crystal  system  method  remark  transition-state energy relative to that on the clean surface, both referenced to the gas phase [eV]
the reaction Ir(hfac)(CO)2* → Ir(CO)2* + hfac* on Ir(111) precovered with 5.6 NH per nm²  1.61 nm² cell, hfac: hexafluoroacetylacetonate  optB88-vdW//rev-vdW-DF2  the same calculation in rev-vdW-DF2 missed its lab check on clean surfaces' barriers; the layer has a lower arrangement that the search missed; the barrier may be too high, as the path starts above the reactants' lowest state; counts from the reactant's rearranged layer; the top may be too high, as its layer is in a higher form than the reactant's; the search may have missed a lower arrangement of the layer; the clean surface's value is doubtful  0.86